{"compound": "C3H6Cl4N3O2P3", "space_group": "Cmc2_1, #36", "method": "r2SCAN with spin–orbit coupling", "spin splitting ΔEVB [meV]": 0.00, "conduction-band spin splitting Δc [meV]": 0.00}
{"compound": "uranium iridium boride (UIr3B2)", "space_group": "P6/mmm, #191", "method": "r²SCAN", "Vzz(B) [×10²¹ V/m²]": -0.43, "asymmetry parameter of the electric field gradient at B": 0.00, "absolute value of the nuclear quadrupole coupling constant of boron [MHz]": 0.424, "highest NQR transition frequency for B [MHz]": 0.212}
{"compound": "potassium scandium zirconium sulfide (K3Sc3ZrS8)", "space_group": "R-3m, #166", "method": "r²SCAN", "ab-plane effective electron mass [mₑ]": 0.74, "electron effective mass along the c axis [mₑ]": 1.5}
{"compound": "C12H24MnN10O8", "space_group": "P-1, #2", "method": "r2SCAN+rVV10", "number of 3d electrons per manganese atom in filled states": 5.2, "occupied Mn 3d band centre relative to the VBM [eV]": -1.69, "number of 2p electrons per carbon atom in filled states": 2.5, "occupied C 2p band centre relative to the VBM [eV]": -6.19, "number of 2p electrons per oxygen atom in filled states": 5.1, "occupied O 2p band centre relative to the VBM [eV]": -5.61}
{"compound": "Ti5N2", "space_group": "C2/c", "method": "r²SCAN", "average Bader volume of Ti [Å^3]": 13.7, "average Bader volume of N [Å^3]": 11.7}
{"compound": "Ba-Ag-Ga compound BaAg2Ga6", "space_group": "Immm, #71", "method": "r²SCAN", "number of 5p electrons per barium atom in filled states": 5.9, "DOS-weighted average of E − EF over occupied Ba 5p states [eV]": -13.84, "number of 4d electrons per silver atom in filled states": 9.8, "DOS-weighted average of E − EF over occupied Ag 4d states [eV]": -5.20, "number of 4s electrons per gallium atom in filled states": 1.2, "DOS-weighted average of E − EF over occupied Ga 4s states [eV]": -6.54}
{"compound": "Ca3Bi2 (calcium bismuthide)", "space_group": "P-3m1, #164", "method": "r2SCAN+rVV10", "C11 [GPa]": 58.8, "C12 [GPa]": 27.4, "C13 [GPa]": 27.9, "C33 [GPa]": 25.1, "C44 [GPa]": 24.8, "C14 [GPa]": -3.9}
{"compound": "barium molybdenum fluoride (BaMoF5)", "space_group": "C2/c, #15", "method": "r2SCAN+U", "maximum local spin magnetic moment μ_spin within a sphere [Bohr magnetons]": 1.71, "average spin splitting within 1 eV below the valence band maximum [eV]": 0.009, "average spin splitting in the lowest 1 eV of unoccupied states [eV]": 0.008, "min E(other magnetic orders) − min E(altermagnetic orders) [meV per magnetic atom]": 0.0}
{"compound": "Fr2RbTaPo4", "space_group": "I-42m", "method": "r2SCAN+rVV10", "shortest Ta–Po distance [angstrom]": 2.71, "shortest Rb–Po distance [angstrom]": 3.61, "shortest Fr–Po distance [angstrom]": 3.84}
{"compound": "barium zinc tin fluoride (BaZnSn2F8)", "space_group": "P-1, #2", "method": "r2SCAN+rVV10", "B0 [GPa]": 34}
{"compound": "lithium molybdenum bromide (Li2MoBr6)", "space_group": "R-3, #148", "method": "r2SCAN+U+rVV10", "Vzz(Li) [×10²¹ V/m²]": -0.007, "asymmetry parameter of the electric field gradient at Li": 0.00, "absolute value of the nuclear quadrupole coupling constant of lithium [MHz]": 0.0068, "highest NQR transition frequency for Li [MHz]": 0.0034, "Vzz(Mo) [×10²¹ V/m²]": 14.4, "asymmetry parameter of the electric field gradient at Mo": 0.00}
{"compound": "Ba-Y-Pt compound BaY2Pt9", "space_group": "R-3m, #166", "method": "r²SCAN", "density of states at the Fermi energy [per eV per atom]": 0.69}